First-principles data

PBEsol ΔSCF on r²SCAN+rVV10 geometries gives a surface Mo atom (bonded to 10 Mo, and to O of the adsorbate; 0.1 Å above the adsorbate-free surface's top heavy atom; one of 4 alike) beside intact adsorbed Ti(OiPr)4 on bare Mo(110) (coverage 0.65 per nm²) (remark: its lab check passed, but had no case like this) a core-level Mo 3d5/2 binding energy (from the Fermi level, calibrated to one measured line) of 227.78 eV and a core-level Mo 3d5/2 binding-energy shift (relative to the substrate's own line) of -0.11 eV.